Relaxed structures from a DFT study of the Si vacancy at the C core of the 90° Shockley partial in SiC (F-43m)

They can include metastable forms and reference structures, such as a clean host or a free molecule. Learned potentials proposed many of the starting structures, and made any amorphous part.

The defect in the dipole's cell (C288Si287, charge -3, net moment 1 μB), relaxed in r2SCAN:
575
Lattice="15.0888 -15.1411 0.0158 16.9147 15.1411 -0.0209 0 0 12.3218" pbc="T T T"
Si 17.459 -12.285 0.013
C 17.396 -10.397 0.009
Si 13.832 -9.787 0.008
C 8.442 -7.904 0.007
C 13.822 -7.889 0.007
C 19.135 -7.866 0.008
Si 15.607 -7.253 0.01
Si 20.903 -7.242 0.008
C 15.647 -5.364 0.012
C 20.918 -5.379 0.015
Si 22.684 -4.773 0.033
Si 6.606 -4.707 0.008
Si 12.09 -4.722 0.005
Si 17.436 -4.725 0.014
C 22.709 -2.92 0.029
C 27.85 -2.901 0.003
C 6.532 -2.81 0.006
C 12.195 -2.829 0.006
C 17.547 -2.839 0.015
Si 2.883 -2.199 0.01
Si 14.035 -2.199 0.012
Si 19.354 -2.206 0.011
C 2.63 -0.309 0.033
C 14.294 -0.314 0.014
Si 0.82 0.318 0.005
Si 16.098 0.324 0.009
Si 6.058 0.362 0.019
C 16.272 2.214 0.006
C 11.069 2.348 -0.001
Si 18.074 2.841 0.001
Si 12.823 2.902 0.007
C 18.15 4.735 0
C 23.542 4.664 -0.009
C 12.865 4.77 0.011
Si 19.948 5.349 -0.003
Si 25.347 5.296 -0.01
Si 9.345 5.405 -0.005
Si 14.629 5.382 0.006
C 9.339 7.263 0.008
C 14.638 7.259 0.008
C 19.967 7.251 -0.004
Si 11.103 7.879 0.024
Si 16.402 7.891 0
Si 21.759 7.874 -0.004
C 11.08 9.742 0.047
C 16.369 9.776 -0.004
C 21.737 9.781 -0.01
Si 12.827 10.382 0.008
Si 18.132 10.409 -0.009
C 18.041 12.297 -0.015
Si 14.472 12.921 -0.019
Si 24.428 -2.25 0.13
Si 10.914 0.499 0.146
C 24.461 -0.363 0.263
C 23.76 0.351 1.193
Si 8.817 0.506 1.171
C 13.055 -12.945 1.543
Si 14.811 -12.303 1.55
C 14.74 -10.41 1.548
C 20.036 -10.356 1.535
Si 11.114 -9.848 1.543
Si 16.506 -9.768 1.55
C 11.121 -7.915 1.541
C 16.495 -7.88 1.55
C 21.782 -7.859 1.546
Si 7.545 -7.257 1.55
Si 12.922 -7.268 1.548
C 12.964 -5.363 1.55
C 7.552 -5.315 1.543
Si 9.368 -4.675 1.508
C 9.41 -2.742 1.452
Si 11.339 -2.156 1.53
C 26.921 -0.451 1.492
C 16.948 -0.314 1.542
Si 18.792 0.311 1.527
Si 30.181 0.297 1.523
C 24.246 1.883 1.502
C 3.267 2.232 1.535
C 13.644 2.223 1.547
C 18.952 2.202 1.532
C 8.449 2.323 1.471
Si 26.25 2.581 1.514
Si 20.785 2.792 1.529
Si 4.986 2.912 1.52
Si 15.423 2.851 1.546
Si 10.201 2.954 1.53
C 26.22 4.591 1.519
C 15.494 4.74 1.545
C 20.841 4.702 1.53
C 10.219 4.805 1.544
Si 22.654 5.295 1.539
Si 6.701 5.423 1.514
Si 11.99 5.394 1.548
Si 17.275 5.368 1.541
C 22.668 7.231 1.534
C 17.292 7.261 1.539
Si 13.75 7.884 1.547
Si 19.073 7.888 1.535
C 13.719 9.755 1.546
C 19.046 9.786 1.533
Si 15.465 10.403 1.536
Si 20.827 10.423 1.53
C 15.38 12.284 1.525
Si 17.115 12.931 1.524
C 16.909 14.821 1.52
Si 18.267 -7.234 1.55
Si 23.551 -7.249 1.563
C 18.304 -5.353 1.554
C 23.547 -5.394 1.575
Si 25.294 -4.75 1.614
Si 14.772 -4.73 1.552
Si 20.086 -4.718 1.558
C 3.834 -2.818 1.554
C 14.882 -2.838 1.556
C 20.186 -2.831 1.559
Si 16.706 -2.198 1.554
Si 21.984 -2.204 1.58
Si 26.994 -2.233 1.561
Si 5.618 -2.149 1.568
C 5.347 -0.258 1.615
C 11.756 -0.3 1.595
C 22.341 -0.275 1.554
Si 3.49 0.344 1.565
Si 13.501 0.329 1.567
C 11.989 7.257 1.557
C 25.272 -2.886 1.663
C 9.094 -0.28 2.896
Si 8.603 -2.112 3.023
Si 27.521 0.231 3.016
Si 7.581 2.957 3.019
C 7.582 4.813 3.047
C 15.722 -12.927 3.091
Si 17.468 -12.282 3.094
C 12.049 -10.438 3.083
C 17.402 -10.395 3.089
Si 13.828 -9.79 3.086
Si 19.156 -9.743 3.085
C 8.439 -7.923 3.083
C 13.822 -7.894 3.086
C 19.144 -7.866 3.089
Si 10.229 -7.259 3.078
Si 15.607 -7.253 3.088
Si 20.911 -7.231 3.089
C 15.648 -5.365 3.09
C 20.934 -5.362 3.099
C 10.255 -5.322 3.069
Si 6.657 -4.653 3.088
Si 12.077 -4.715 3.088
Si 17.439 -4.721 3.093
Si 22.706 -4.738 3.115
C 22.753 -2.874 3.134
C 27.868 -2.912 3.106
C 12.162 -2.813 3.099
C 17.549 -2.839 3.092
C 6.651 -2.679 3.091
Si 2.875 -2.201 3.088
Si 14.025 -2.193 3.096
Si 19.354 -2.201 3.1
C 2.639 -0.308 3.09
C 14.294 -0.31 3.117
C 19.606 -0.326 3.072
C 29.394 -0.334 3.083
Si 0.833 0.32 3.077
Si 10.868 0.348 3.095
Si 16.104 0.322 3.092
Si 21.471 0.279 3.133
C 27.263 2.13 3.058
C 11.014 2.241 3.064
C 16.278 2.214 3.083
C 21.632 2.166 3.098
C 5.826 2.356 3.071
Si 23.497 2.626 3.088
Si 18.082 2.838 3.076
Si 29.029 2.8 3.058
Si 12.79 2.858 3.08
C 23.55 4.601 3.072
C 12.845 4.742 3.086
C 18.155 4.735 3.076
Si 25.342 5.265 3.061
Si 9.345 5.417 3.078
Si 14.619 5.367 3.084
Si 19.955 5.35 3.072
C 14.63 7.248 3.085
C 9.34 7.272 3.087
C 19.976 7.259 3.072
Si 11.106 7.879 3.096
Si 16.398 7.885 3.079
Si 21.775 7.885 3.071
C 11.09 9.734 3.115
C 16.365 9.771 3.076
C 21.767 9.816 3.069
Si 12.835 10.376 3.094
Si 18.128 10.406 3.072
C 18.036 12.295 3.066
Si 14.48 12.923 3.071
Si 6.022 0.504 3.217
Si 24.48 -2.158 3.265
Si 8.113 0.512 4.252
C 13.052 -12.942 4.629
Si 14.811 -12.302 4.631
C 14.738 -10.41 4.628
C 20.033 -10.355 4.634
Si 11.13 -9.819 4.62
Si 16.505 -9.769 4.629
C 11.13 -7.9 4.618
C 16.492 -7.883 4.629
C 21.781 -7.864 4.627
Si 7.545 -7.263 4.622
Si 12.926 -7.262 4.623
Si 23.549 -7.256 4.641
Si 18.263 -7.239 4.629
C 12.966 -5.363 4.623
C 18.295 -5.363 4.634
C 7.551 -5.321 4.625
Si 9.364 -4.68 4.619
Si 14.772 -4.732 4.628
Si 20.073 -4.728 4.638
C 20.158 -2.864 4.646
C 3.817 -2.837 4.622
C 14.882 -2.844 4.629
C 9.403 -2.746 4.619
Si 26.993 -2.279 4.641
Si 5.583 -2.151 4.627
Si 16.698 -2.201 4.627
C 26.756 -0.412 4.557
C 16.934 -0.317 4.623
Si 3.429 0.334 4.649
Si 18.745 0.313 4.613
Si 30.203 0.304 4.608
C 24.504 1.986 4.614
C 3.26 2.231 4.624
C 13.632 2.224 4.625
C 18.934 2.207 4.62
C 8.44 2.325 4.552
Si 26.307 2.71 4.594
Si 15.421 2.847 4.621
Si 20.758 2.814 4.622
Si 4.982 2.916 4.622
Si 10.196 2.908 4.602
C 26.257 4.649 4.604
C 15.491 4.737 4.623
C 20.831 4.716 4.615
C 10.215 4.775 4.612
Si 22.652 5.287 4.606
Si 6.701 5.416 4.598
Si 11.984 5.382 4.626
Si 17.274 5.364 4.618
C 11.986 7.248 4.634
C 22.668 7.225 4.607
C 17.29 7.256 4.618
Si 13.75 7.873 4.628
Si 19.071 7.882 4.613
C 13.723 9.74 4.63
C 19.042 9.777 4.61
Si 15.468 10.397 4.619
Si 20.821 10.412 4.607
C 15.389 12.28 4.614
Si 17.124 12.93 4.61
C 16.936 14.822 4.61
C 23.55 -5.404 4.653
Si 25.308 -4.802 4.679
C 25.304 -2.973 4.742
Si 11.295 -2.16 4.654
Si 21.942 -2.214 4.67
C 22.201 -0.405 4.661
C 5.174 -0.285 4.683
C 11.572 -0.271 4.698
Si 24.823 0.004 4.742
Si 13.436 0.339 4.651
C 7.833 -0.285 5.961
C 10.269 -5.343 6.148
Si 8.327 -2.144 6.094
C 29.365 -0.344 6.142
Si 27.533 0.243 6.077
Si 21.382 0.27 6.114
C 27.255 2.138 6.147
C 5.878 2.258 6.147
Si 23.513 2.672 6.149
Si 29.032 2.812 6.146
Si 7.591 2.939 6.105
C 23.546 4.63 6.144
C 7.58 4.796 6.132
Si 25.343 5.29 6.14
Si 21.761 7.867 6.148
C 21.738 9.776 6.146
C 15.72 -12.927 6.174
Si 17.463 -12.283 6.175
C 12.048 -10.429 6.165
C 17.398 -10.395 6.17
Si 13.829 -9.787 6.167
Si 19.149 -9.735 6.167
C 8.439 -7.909 6.164
C 13.819 -7.891 6.167
C 19.137 -7.864 6.169
Si 10.235 -7.261 6.157
Si 15.604 -7.254 6.169
Si 20.906 -7.241 6.169
C 15.64 -5.366 6.171
C 20.926 -5.375 6.179
Si 22.699 -4.772 6.194
Si 6.606 -4.709 6.165
Si 12.088 -4.723 6.163
Si 17.428 -4.727 6.171
C 22.755 -2.908 6.212
C 27.867 -2.927 6.183
C 6.533 -2.812 6.165
C 12.192 -2.83 6.164
C 17.525 -2.843 6.174
Si 2.886 -2.2 6.174
Si 14.03 -2.201 6.168
Si 19.321 -2.204 6.169
C 2.64 -0.31 6.202
C 14.287 -0.315 6.169
C 19.534 -0.323 6.164
Si 0.836 0.32 6.178
Si 16.088 0.322 6.159
Si 6.06 0.36 6.178
C 16.269 2.212 6.164
C 21.636 2.166 6.153
C 11.07 2.347 6.157
Si 18.071 2.84 6.159
Si 12.823 2.901 6.164
C 18.149 4.735 6.16
C 12.864 4.77 6.168
Si 9.345 5.397 6.151
Si 14.629 5.379 6.166
Si 19.948 5.351 6.155
C 9.34 7.251 6.161
C 14.637 7.255 6.169
C 19.967 7.251 6.154
Si 11.106 7.86 6.181
Si 16.402 7.887 6.161
C 11.087 9.714 6.207
C 16.37 9.772 6.16
Si 12.834 10.354 6.171
Si 18.133 10.406 6.153
C 18.045 12.294 6.151
Si 14.481 12.907 6.152
Si 24.523 -2.35 6.329
Si 10.915 0.498 6.304
C 25.01 -0.547 6.703
Si 8.819 0.504 7.33
C 26.562 -0.508 7.473
C 9.411 -2.741 7.612
C 8.449 2.32 7.631
C 13.054 -12.941 7.702
Si 14.813 -12.3 7.709
C 14.737 -10.41 7.707
C 20.033 -10.364 7.695
Si 11.123 -9.82 7.703
Si 16.503 -9.771 7.709
C 11.126 -7.899 7.703
C 16.489 -7.885 7.709
C 21.775 -7.878 7.705
Si 7.546 -7.25 7.705
Si 12.924 -7.261 7.708
Si 23.546 -7.287 7.717
Si 18.258 -7.245 7.71
C 12.962 -5.36 7.71
C 18.286 -5.367 7.712
C 23.542 -5.447 7.728
C 7.553 -5.311 7.701
Si 9.369 -4.673 7.668
Si 14.766 -4.731 7.711
Si 20.062 -4.743 7.715
C 20.136 -2.865 7.713
C 3.838 -2.82 7.715
C 14.869 -2.84 7.717
Si 21.91 -2.263 7.722
Si 26.962 -2.333 7.714
Si 5.621 -2.151 7.729
Si 11.339 -2.156 7.69
Si 16.683 -2.201 7.713
C 22.105 -0.38 7.667
C 16.897 -0.315 7.713
Si 3.498 0.342 7.729
Si 13.501 0.328 7.728
Si 18.707 0.318 7.694
Si 30.174 0.304 7.676
C 3.269 2.229 7.697
C 13.642 2.222 7.707
C 18.935 2.208 7.702
Si 26.256 2.7 7.682
Si 15.421 2.849 7.707
Si 20.772 2.812 7.695
Si 4.987 2.907 7.681
Si 10.201 2.95 7.69
C 26.238 4.648 7.683
C 15.493 4.738 7.706
C 20.836 4.716 7.697
C 10.219 4.8 7.704
Si 22.652 5.303 7.691
Si 6.698 5.409 7.673
Si 11.99 5.386 7.71
Si 17.274 5.367 7.701
C 11.988 7.248 7.722
C 22.669 7.235 7.688
C 17.292 7.259 7.701
Si 13.75 7.876 7.712
Si 19.074 7.888 7.695
C 13.719 9.748 7.716
C 19.048 9.784 7.694
Si 15.467 10.395 7.701
Si 20.829 10.421 7.689
C 15.383 12.277 7.694
Si 17.118 12.928 7.689
C 16.901 14.819 7.684
Si 25.295 -4.843 7.788
C 5.353 -0.259 7.777
C 11.756 -0.3 7.756
C 24.365 2.084 7.751
C 25.27 -3.015 7.873
Si 23.877 0.208 7.943
C 9.095 -0.28 9.057
Si 27.398 0.25 9.129
C 15.722 -12.928 9.248
C 12.049 -10.43 9.242
C 17.396 -10.402 9.249
Si 13.83 -9.788 9.246
Si 19.149 -9.755 9.246
C 8.442 -7.895 9.245
C 13.821 -7.893 9.247
C 19.13 -7.885 9.249
Si 15.603 -7.256 9.249
Si 20.894 -7.265 9.248
Si 10.236 -7.242 9.24
C 10.257 -5.312 9.231
Si 6.658 -4.651 9.249
Si 12.079 -4.71 9.25
Si 2.878 -2.203 9.249
Si 19.314 -2.215 9.249
Si 8.605 -2.112 9.184
C 2.64 -0.309 9.248
C 19.523 -0.328 9.239
C 29.287 -0.341 9.175
Si 0.836 0.32 9.232
Si 21.323 0.268 9.196
C 11.013 2.241 9.227
C 16.272 2.214 9.249
C 21.642 2.162 9.248
C 27.242 2.153 9.2
C 5.826 2.353 9.233
Si 18.071 2.844 9.242
Si 29.03 2.808 9.212
Si 12.789 2.856 9.244
Si 7.581 2.951 9.18
C 12.845 4.739 9.25
C 18.153 4.74 9.241
C 7.58 4.806 9.209
Si 25.349 5.313 9.227
Si 9.344 5.407 9.241
Si 14.619 5.365 9.247
Si 19.951 5.36 9.235
C 14.631 7.246 9.25
C 19.976 7.265 9.234
Si 16.399 7.883 9.242
Si 21.775 7.891 9.23
C 16.367 9.769 9.239
C 21.769 9.819 9.228
Si 18.13 10.404 9.233
C 18.039 12.293 9.226
Si 14.465 12.915 9.223
Si 17.467 -12.286 9.254
C 15.64 -5.368 9.25
C 20.899 -5.411 9.254
Si 22.667 -4.836 9.259
Si 17.426 -4.729 9.251
C 22.669 -3.016 9.254
C 27.846 -2.899 9.269
C 12.161 -2.81 9.263
C 17.525 -2.846 9.251
C 6.653 -2.678 9.252
Si 14.022 -2.192 9.262
C 14.285 -0.31 9.287
Si 10.869 0.347 9.258
Si 16.088 0.323 9.268
Si 23.523 2.753 9.281
C 23.54 4.677 9.251
C 9.338 7.257 9.251
Si 11.108 7.857 9.271
C 11.089 9.706 9.301
Si 12.826 10.366 9.261
Si 24.353 -2.336 9.399
Si 6.024 0.502 9.38
C 23.849 -0.502 9.771
Si 8.114 0.512 10.416
C 22.308 -0.499 10.563
C 26.734 -0.376 10.723
Si 30.166 0.305 10.731
C 8.44 2.325 10.716
C 16.912 14.823 10.741
C 13.045 -12.942 10.773
Si 14.808 -12.305 10.786
C 14.735 -10.413 10.788
C 20.031 -10.36 10.795
Si 11.147 -9.792 10.783
Si 16.502 -9.773 10.79
C 11.14 -7.882 10.78
C 16.487 -7.887 10.79
C 21.777 -7.873 10.789
Si 12.933 -7.254 10.786
Si 23.547 -7.268 10.806
Si 7.546 -7.25 10.789
Si 18.256 -7.248 10.789
C 12.971 -5.357 10.786
C 18.283 -5.372 10.792
C 23.539 -5.418 10.815
C 7.553 -5.314 10.79
Si 20.057 -4.756 10.792
Si 9.367 -4.675 10.783
Si 14.774 -4.729 10.792
C 20.127 -2.884 10.789
C 3.818 -2.837 10.783
C 14.885 -2.842 10.795
C 9.404 -2.743 10.783
Si 21.901 -2.322 10.776
Si 26.947 -2.257 10.804
Si 5.584 -2.151 10.789
Si 11.296 -2.158 10.819
Si 16.7 -2.201 10.796
C 5.174 -0.285 10.844
C 16.937 -0.316 10.8
Si 3.429 0.333 10.808
Si 13.433 0.34 10.82
Si 18.744 0.318 10.789
C 3.259 2.229 10.785
C 13.631 2.224 10.79
C 18.933 2.21 10.78
C 24.55 2.168 10.809
Si 15.418 2.848 10.787
Si 20.756 2.819 10.768
Si 26.339 2.801 10.769
Si 4.981 2.913 10.784
Si 10.196 2.908 10.766
C 15.491 4.737 10.787
C 20.831 4.722 10.775
C 26.281 4.705 10.763
C 10.215 4.775 10.778
Si 22.643 5.328 10.78
Si 6.7 5.41 10.76
Si 11.984 5.379 10.793
Si 17.273 5.366 10.782
C 11.987 7.244 10.806
C 22.665 7.249 10.775
C 17.291 7.257 10.781
Si 13.749 7.876 10.792
Si 19.072 7.885 10.776
C 13.72 9.747 10.792
C 19.043 9.779 10.772
Si 15.466 10.4 10.778
Si 20.822 10.413 10.769
C 15.381 12.285 10.764
Si 17.118 12.931 10.762
Si 25.292 -4.794 10.851
C 25.253 -2.937 10.897
C 11.57 -0.269 10.864
Si 24.973 0.299 10.971
C 7.832 -0.285 12.125
Si 21.555 0.27 12.237
C 15.714 -12.929 12.33
C 12.053 -10.43 12.324
Si 19.147 -9.736 12.328
Si 10.237 -7.259 12.322
C 10.271 -5.341 12.311
Si 8.326 -2.143 12.257
C 19.656 -0.33 12.289
C 29.396 -0.336 12.271
Si 27.558 0.238 12.306
C 27.271 2.139 12.292
C 21.661 2.166 12.271
C 5.878 2.26 12.309
Si 23.509 2.732 12.302
Si 29.037 2.808 12.307
Si 7.59 2.942 12.268
C 7.58 4.8 12.296
